An O atom (bonded to 1 In and 2 Zn; 3.15 Å from the defect) at an O vacancy holding one H (charge -1; as H on metal; the missing O was bonded to 1 In and 2 Zn; nearest metals Zn at 1.8 Å, In at 2.4 Å, Zn at 2.4 Å, In at 3.4 Å and Zn at 3.7 Å) in amorphous indium zinc oxide with an atomic In:Zn ratio of 1:1 was studied in r2SCAN meta-GGA (remark: such values missed their lab check; a learned potential made the glass; it may ionize in a larger cell; metals trap two of the electrons, and in HSE06 such forms are almost never as stable as charge +1), where its nuclear quadrupole coupling constant C_Q of ¹⁷O equals 4.48 MHz and its quadrupolar asymmetry equals 0.47.
cleavage of hydrogen from surface-bound CH2CHCHCH2, with CH2CHCHCH and H both staying adsorbed, on Ni2Al3(10-11) terminated by aluminum was studied in r2SCAN+rVV10//rev-vdW-DF2 (remark: the same calculation in rev-vdW-DF2 missed its lab check), where its barrier height from the adsorbed reactant to the transition state equals 2.02 eV and its saddle-point energy with respect to the gaseous reactant equals -0.76 eV.
An N atom (bonded to 2 N, and to W of the surface) of intact adsorbed benzotriazole on clean (110) surface of tungsten (adsorption density 0.88 nm⁻²) was studied in RPBE ΔSCF on r2SCAN+rVV10 geometries (remark: its lab check passed, but had no case like this), where its N 1s binding energy (referenced to the Fermi level, calibrated to one measured line) equals 399.13 eV.
The band of the bend of NH bonded to two Si (mixed with the antisymmetric Si-N stretch of NH bonded to two Si; the 2nd highest in wavenumber of 3 such; 3 modes per cell) on Si3N4 (amorphous, surface NH2: 4.3 nm⁻², surface NH: 4.3 nm⁻²) (1.2 nm² supercell) was studied in DFT (PBEsol) (remark: such values missed their lab check in r2SCAN+rVV10; one small patch, and a learned potential made the glass), where its intensity-weighted mean harmonic frequency equals 1064 cm⁻¹.
Within ωB97M-V/SMD//B3LYP-D4, the second transition state in the aqueous cleavage of the Si-N bond of SiF2-NH in the ring SiF2NH(SiH2NH) (a cluster model of silicon nitride) by HF (3 further explicit waters, etchant at 1 mol/L, associative path; at this point: 2 H transfers) is found to have a Wiberg bond order (WBO) of the silicon–nitrogen bond to the leaving group of 0.68, a charge of the central Si in Knizia's intrinsic atomic orbital scheme of 1.92 e and a leaving N atom charge (IAO) of -1.17 e.
An Al-for-Zr substitution next to a Ga-for-Hf substitution (Al_Zr–Ga_Hf) in ordered Hf0.5Zr0.5O2 (space group Pc, #7) (polar orthorhombic phase, Hf and Zr in alternate (001) planes, charge -1, spin 1/2, about C1 symmetry, nucleus: O with 1 Al at 1.95 Å and 1 Zr at 2.42 Å, with the most spin) was studied in HSE06 hybrid DFT (remark: this charge is never the stable one), where its ¹⁷O hyperfine coupling (Axx + Ayy + Azz)/3 equals -52.4 MHz, its A_dip(¹⁷O) (A∥ = A_iso + 2A_dip) equals -129 MHz, its eQV_zz/h at the ¹⁷O nucleus equals -14.1 MHz, its η_EFG equals 0.28, its Voronoi atomic spin population ρ equals 0.874 electrons and its site-projected net spin of s character (PAW sphere) equals 0.013 electrons.
Mo on Si's site near the interface of amorphous SiO2 on monolayer MoS2 (6.9 Å into the amorphous SiO2 from interface 2, at a site bonded to 4 O) was studied in TASK (remark: one site in one model; shallow levels aren't counted), where its equilibrium charge state at EF = E_VBM of monolayer MoS2 equals 1 e and its lowest-energy charge state when the Fermi level is at the conduction band edge of the MoS2 monolayer equals 0.00 e.
A Ga atom (bonded to 4 O; 2.61 Å from the defect) at interstitial H (charge +1; as a hydroxyl; nearest metals Zn at 2.4 Å, Zn at 2.6 Å, Ga at 2.6 Å, In at 2.8 Å and Ga at 2.8 Å) in a-InGaZnO (In:Ga:Zn = 1:1:2) was studied in r2SCAN meta-GGA (remark: not checked against measurements; a learned potential made the glass; without the cell's charged background, about 0.2 eV higher per unit of positive charge; with the core hole its sign may differ), where its initial-state Ga 1s binding energy relative to the average for gallium in the defect-free film equals -0.03 eV and its defect-induced initial-state shift in the Ga 1s binding energy of the same atom equals 0.24 eV.
a free-standing (100) slab of polar orthorhombic (Pca21) ZrO2 with 6 cation layers (polar c axis, 1×2 surface cell (51 Å²), unpassivated, 1 Zn_Zr + 1 V_O per cell, Zn in the surface cation layer) was studied in LDA on r2SCAN+rVV10 geometries (remark: the same calculation in r2SCAN+rVV10 missed its lab check; the doped film is only metastable with the dopants in the middle; includes a rearrangement of a face with the dopants in the middle), where its Zn segregation energy relative to the central layer of the film, negative for favorable segregation equals -1.857 eV per Zn.
Within DFT (PBEsol), the band of the bend of OH bonded to Ru and Si (mixed with the bend of CH bonded to two C and Ru; one mode per cell) at the reacting site after the step Ru(chd)(CO)3 → Ru(chd)(CO)2* + CO (chd = 1,3-cyclohexadiene) on α-cristobalite SiO2(101) surface with 4.9 single silanol groups per nm² (1.6 nm² supercell) (remark: such values missed their lab check in r2SCAN+rVV10; the product may have lower forms) is found to have a vibrational frequency in the harmonic approximation of 1075 cm⁻¹.
A Cl-for-O substitution next to a Ge-for-Al substitution (Cl_O–Ge_Al) in alpha-aluminum(III) oxide (space group R-3c, #167) (lowest-energy configuration for each charge state) was studied in r2SCAN meta-GGA (remark: not checked against measurements), where its Ω_rel at q = 0 equals 22.1 Å³, its biaxial strain coefficient of the formation energy, (001) plane, tensile strain positive, charge state q = 0 equals -636 meV/%, its rate of change of the formation energy with uniaxial-stress tensile strain along [100], q = 0, lowest value over orientations equals -248 meV/% and its highest slope of formation energy vs. tensile strain among defect orientations, uniaxial stress along [100], charge 0 equals -193 meV/%.
a vacant oxygen site near the boundary between amorphous SiO2 and the (-201) face of β-phase Ga2O3 (5.1 Å into the amorphous SiO2 from interface 1, total charge 0, reaction: Si-Si + H2O → Si-OH + H-Si) was studied in r2SCAN + transition-state theory with a kT/h prefactor (remark: one path at one site in one model; an end point may not be fully relaxed; not checked against measurements), where its log₁₀ of the forward reaction rate (s⁻¹) including zero-point energy at 125 °C equals -1.4 and its log₁₀ of the forward reaction rate (s⁻¹) including zero-point energy at 400 °C equals 4.7.
Within optB86b-vdW on r2SCAN geometries, vacancy-mediated migration of Ge in titanium(IV) carbide (space group Fm-3m, #225) (at a C lattice site with a paired C vacancy, rich limits bounded by the pure elements or by spontaneously forming vacancies, no competing compounds included) (remark: the same calculation in r2SCAN missed its lab check; diffusion in real samples may be far faster) is found to have a Q with thermal equilibrium vacancies (Ti-rich limit) of 2.57 eV and a Q with thermal equilibrium vacancies (C-rich limit) of 3.43 eV.
Within HSE06 on r2SCAN geometries, an In atom (bonded to 5 O at 2.06 to 2.27 Å) in amorphous In-Ga oxide (In:Ga = 3:1) (defect-free, quenched sample 6) (remark: such values missed their lab check, which had only other elements; a learned potential made the glass) is found to have a quadrupole coupling constant C_Q of ¹¹⁵In of 375 MHz.
Within HSE06 hybrid DFT, a N-for-O substitution next to a N-for-O substitution (N_O–N_O) in B1 magnesium monoxide (charge -1, spin 1/2, about D2h symmetry, nucleus: O with 6 Mg at 2.08 to 2.14 Å, 3.02 Å from the atom with the most spin, mean of 8 alike) is found to have a ¹⁷O hyperfine coupling (Axx + Ayy + Azz)/3 of -0.47 MHz, an A_dip(¹⁷O) (A∥ = A_iso + 2A_dip) of -0.83 MHz, an eQV_zz/h at the ¹⁷O nucleus of 0.21 MHz, a η_EFG of 0.56, a Voronoi atomic spin population ρ of 0.003 electrons and a p-projected spin magnetization within the atom's PAW sphere of 0.003 electrons.
Within harmonic transition-state theory on r2SCAN+rVV10//rev-vdW-DF2, the reaction Mo(C6H6)* → Mo* + C6H6* on Si-terminated Mo5Si3(110) (remark: the same calculation in rev-vdW-DF2 missed its lab check on barriers; only an estimate, as no saddle converged) is found to have a log10 of the rate constant of the forward reaction in s⁻¹ at 200 °C of -14.1, a log10 of the rate constant of the forward reaction in s⁻¹ at 300 °C of -9.4 and a log10 of the rate constant of the forward reaction in s⁻¹ at 400 °C of -6.1.
the W_Hf defect near the amorphous HfO2/1L WSe2 interface (2.7 Å into the amorphous HfO2 from interface 1, at a site bonded to 7 O, Fermi level at the VBM of monolayer WSe2, against bcc W and hcp Hf) was studied in HSE06+D3(BJ) (remark: one site in one model; includes a wider rearrangement of the stack; not converged with the cell's size; a hybrid's energy for a metal is a doubtful reference; not checked against measurements), where its formation energy, charge state -1 equals 8.87 eV.
o-Hf0.5Zr0.5O2 (Pca2₁, polar) with 1.56% of O sites vacant and uncompensated (+2% biaxially strained (001) film, disorder represented by a single Hf16Zr16O63 SQS, concerted polarization flip via Pbcm as the oxygens pass between cations from one side of their plane to the other) was studied in r2SCAN+rVV10, where its average displacement of the anions with respect to the cations equals 0.717 angstrom and its Z* of an anion averaged over its travel equals -2.10 e.
A Ga vacancy (V_Ga) in cubic gallium(III) antimonide (μ_tot(q = -2) = 1 μB, μ_tot(q = -3) = 0 μB) was studied in DD-r2SCAN (remark: depends on the cell's size; from an extrapolated curve; such barriers missed their lab check, and real ones can be far lower), where its classical hole-capture energy barrier from the crossing of the configuration-coordinate curves, initial charge -3 equals 1.13 eV.
an uncharged 180° domain wall in an SnS-type monolayer of Ge2SSe (Ge and S above, Ge and Se below) (wall seeded at an upper-metal atomic row, 2 walls per 6 cells) was studied in DFT-LDA (remark: not checked against measurements; the wall may be at a saddle, and functionals differ widely), where its DW energy EDW (negative if the striped state is preferred) equals 40.58 meV/Å and its ratio of the peak polar displacement between domain walls to that of the monodomain layer equals 0.74.
A C atom (in CH3Zn; bonded to 3 H and Zn) of reacted ZnMe2 (split into CH3Zn (on Ge) and CH3 (on Si)) on H:Si0.5Ge0.5(100)-(2×1) with both atoms of every dimer singly H-terminated (adsorption density 0.82 nm⁻²) was studied in r2SCAN ΔSCF on r2SCAN+rVV10 geometries (remark: not checked against measurements; one random arrangement of the alloy; other products may be lower), where its initial-state part of the C 1s shift (relative to C bonded to 3 H and Zn in gaseous ZnMe2) equals 0.61 eV.
carbon interstitial close to the amorphous Al2O3/amorphous InGaZn4O7 interface (1.8 Å into the amorphous InGaZn4O7 from interface 1, bonded to 3 O at charge +4, bonded to 1 O + 2 Zn at charge 0, Fermi level at the VBM of amorphous InGaZn4O7, against graphite) was studied in HSE06 hybrid DFT (remark: one site in one model; a lower electronic state wasn't relaxed; not checked against measurements), where its formation energy, charge state 0 equals 4.85 eV.
Within r2SCAN meta-GGA, a near-interface V_O–H defect in the a-Al2O3/β-Ga2O3(-201) stack (5.0 Å from interface 1 on the amorphous Al2O3 side) (remark: one site in one model; the passivant doesn't stay bonded at the defect; the same calculation in HSE06 missed its lab check) is found to have a thermodynamic transition level ε(+3/+1) relative to the β-Ga2O3 VBM of 2.21 eV.
Within a mean-field microkinetic model on rev-vdW-DF2 (worse than guessing on published processes), thermal ALD of HfN on Hf/N-terminated HfN(100) from Hf(N(CH3)2)4, then H2, then NH3 (doses: 10 Pa for 2 s then 100 Pa for 10 s then 100 Pa for 10 s, with 5 s purges) (remark: this model missed its lab check; the model lacks some of a nitride's states, so a lack of growth may be false; growth from the precursor alone may be false; the model has no sink for the precursor's carbon, so any that stays limits growth; self-limited growth, off the film's composition, with solid C favoured) is found to have a net GPC (Hf, 300 °C) of 3.7 atoms/nm² and a net GPC (N, 300 °C) of 5.0 atoms/nm².